Calculated properties

Task: estimate the PBE+rVV10L result for a (101̄0)-oriented surface of aluminium nitride (AlN) (5.4 Å film) (remark: doubtful: it includes the strain energy of another functional's geometry).
Answer: surface energy 2.18 J/m2

Q: What does r²SCAN+D3(BJ)-ATM give for a (112̄0)-oriented surface of Ga₂BSbAs₂ in P3m1 (7.8 Å film)?
A: The surface energy is 0.85 J/m2.

Task: estimate the revPBE result for the (11-20) surface of CuPt-ordered Ga2AsSb in R3m (4.2 Å film) (remark: doubtful: it includes the strain energy of another functional's geometry).
Answer: surface energy 0.29 J/m2

Task: estimate the LDA result for the (0001) surface of C40 NbSi2 in P6222 (4.4 Å film) (remark: doubtful: it includes the strain energy of another functional's geometry).
Answer: surface energy 2.46 J/m2

Q: What does PBEsol give for the (11-20) surface of HfNbCN in R3m (6.3 Å film)?
A: The surface energy is 3.20 J/m2.

Q: What does SCAN give for a (001)-oriented surface of tin difluoride (SnF₂) in P4₁2₁2 (10.6 Å film) (remark: doubtful: it includes the strain energy of another functional's geometry)?
A: The surface energy is 0.15 J/m2.

Q: What does PBEsol give for a (112̄0)-oriented surface of L11 CuNi in R3̄m (7.4 Å film)?
A: The surface energy is 2.40 J/m2.

Task: estimate the revPBE result for the (010) surface of TiSi in Cmmm (10.3 Å film).
Answer: surface energy 1.11 J/m2

Task: estimate the MACE-MPA-0 (machine-learned potential) result for a (112̄0)-oriented surface of ordered GaP₀.₂As₀.₈ in R3m (4.0 Å film).
Answer: surface energy 0.55 J/m2

Q: What does LDA give for the (10-10) surface of ScRuGe in P-62m (11.9 Å film)?
A: The surface energy is 2.33 J/m2.

Q: What does PBE give for a (010)-oriented surface of ordered PdGe₀.₅Si₀.₅ in Pmc2₁ (12.6 Å film)?
A: The surface energy is 1.40 J/m2.

Task: estimate the PBE result for a (100)-oriented surface of cristobalite-type germanium(IV) oxide in P4₁2₁2 (5.0 Å film).
Answer: surface energy 0.45 J/m2

Q: What does PBEsol give for a (112̄0)-oriented surface of aluminum(III) oxide (Al₂O₃) in R3m (9.0 Å film)?
A: The surface energy is 1.63 J/m2.
As measured, Al2O3 (phase not stated) has a mean surface energy of 0.905 J/m² (face).

Task: estimate the LDA result for a (112̄0)-oriented surface of ZrMoCN in P3m1 (6.0 Å film).
Answer: surface energy 3.01 J/m2

Task: estimate the PET-MAD-S 1.6 (machine-learned potential) result for a (110)-oriented surface of Al₂Ru in Fm3̄m (12.2 Å film).
Answer: surface energy 1.41 J/m2

Q: What does r2SCAN give for the (111) surface of NaTh3 in Pm-3m (5.7 Å film)?
A: The surface energy is 0.82 J/m2.

Q: What does LDA give for a (010)-oriented surface of TiVO₄ in Cmmm (6.5 Å film) (remark: doubtful: it includes the strain energy of another functional's geometry)?
A: The surface energy is 0.68 J/m2.

Q: What does PBEsol+D3 give for a (112̄0)-oriented surface of MgCd₂S₂Se in P3m1 (6.3 Å film) (remark: doubtful: it includes the strain energy of another functional's geometry)?
A: The surface energy is 0.68 J/m2.

Task: estimate the PET-MAD-S 1.6 (machine-learned potential) result for a (001)-oriented surface of FeSi-type osmium monosilicide in P2₁3 (12.0 Å film).
Answer: surface energy 3.14 J/m2

Task: estimate the CHGNet 0.3.0 (machine-learned potential) result for the (010) surface of PtSi2C2Sn in Imm2 (6.5 Å film).
Answer: surface energy 1.18 J/m2

Task: estimate the PET-MAD-S 1.6 (machine-learned potential) result for a (101̄0)-oriented surface of TiNbC₂ in R3̄m (5.4 Å film).
Answer: surface energy 3.89 J/m2

Q: What does r2SCAN give for a (110)-oriented surface of LaNiSi in I4₁md (5.8 Å film)?
A: The surface energy is 1.22 J/m2.

Q: What does WC give for a (110)-oriented surface of B1 barium monosulfide (13.3 Å film) (remark: doubtful: it includes the strain energy of another functional's geometry)?
A: The surface energy is 0.71 J/m2.

Q: What does PBEsol give for a (010)-oriented surface of W₂Co₂BP in Pmn2₁ (5.8 Å film)?
A: The surface energy is 3.03 J/m2.

Task: estimate the PBE result for a (112̄0)-oriented surface of Ga₃SbAs₂ in P3m1 (8.4 Å film).
Answer: surface energy 0.45 J/m2

Task: estimate the r2SCAN result for the (11-20) surface of Sr2H3I in P-3m1 (8.5 Å film) (remark: doubtful: it includes the strain energy of another functional's geometry).
Answer: surface energy 0.45 J/m2

Task: estimate the revPBE result for a (001)-oriented surface of TiVSi₄ in P2/c (4.1 Å film) (remark: doubtful: it includes the strain energy of another functional's geometry).
Answer: surface energy 2.07 J/m2

Q: What does PET-MAD-S 1.6 (machine-learned potential) give for a (112̄0)-oriented surface of ordered Ga₀.₅Al₀.₅As₀.₅Sb₀.₅ in R3m (6.3 Å film)?
A: The surface energy is 0.69 J/m2.

Task: estimate the PBEsol result for the (11-20) surface of SrAlGe in P-6m2 (6.4 Å film).
Answer: surface energy 0.94 J/m2

Q: What does PET-OMAD-S (machine-learned potential) give for a (010)-oriented surface of stannous sulfide (SnS) in Pnma (6.0 Å film)?
A: The surface energy is 0.54 J/m2.

Q: What does MACE-MPA-0 (machine-learned potential) give for a (0001)-oriented surface of ilmenite cadmium metastannate in R3̄ (14.8 Å film)?
A: The surface energy is 0.63 J/m2.

Q: What does PET-OMAD-S (machine-learned potential) give for a (112̄0)-oriented surface of lithium aluminum disulfide (LiAlS₂) in R3m (7.6 Å film)?
A: The surface energy is 0.38 J/m2.